## CuZn2AlS4 in I-4
DFT (r2SCAN) results
net magnetization: 0.00 μB per atom

## ZrAsTe in Immm
DFT (r2SCAN) results
net magnetization: 0.00 μB per atom

## LiMgIn2 in I4/mmm
r2SCAN, from the optical spectrum results
ω$_p$,intra: 8.30 eV

## tetragonal NOClF$_4$ in I4cm
r2SCAN+D4 results
heat of formation: -0.64 eV/atom

## orthorhombic AuPtBa$_2$ in Amm2
DFT (r2SCAN) results
mass density: 8.78 g/cc
formation energy with respect to competing phases: 14 meV/atom
cohesion energy: 4.12 eV/atom
density of states at the Fermi energy: 0.54 per eV per atom

## orthorhombic InSr$_2$N in Cmcm
r2SCAN+rVV10 results
heat of formation: -0.68 eV/atom

## monoclinic ZnCa$_2$Br$_6$ in Cm
r2SCAN+rVV10 results
net magnetization: 0.00 μB per atom

## orthorhombic AlCuCa$_2$C$_2$ in Ibam
r2SCAN+rVV10 results
net magnetization: 0.00 μB per atom

## tetragonal Mn$_2$Ba$_2$SbAsF$_2$ in P4/nmm
DFT (r2SCAN) results
conduction-band effective mass: 2.81 m_0

## NH3OF4 in P1
r2SCAN+rVV10 results
volume per atom: 10.3 Å^3/atom

## Hg3BrF5 in Cm
r2SCAN+D4 results
mass density: 8.46 g/cc
formation energy with respect to competing phases: 58 meV/atom

## hexagonal AlBiTeO$_6$ in P6$_3$22
hybrid DFT (HSE06) results
theoretical smallest direct gap: 4.34 eV
theoretical fundamental gap including spin–orbit effects: 3.50 eV
mass density: 6.81 g/cc
formation energy with respect to competing phases: 15 meV/atom